Calculated properties

When SBr (space group Aea2, No. 41) (at a pressure of 6 GPa) is calculated with PET-OMat-S+D3(BJ) (machine-learned potential) (remark: without LO-TO splitting), the highest zone-center phonon is 532 cm⁻¹. We ran LAK on ZrMoGe4 (space group Cmmm, No. 65) and found that its formation energy is -0.08 eV per atom.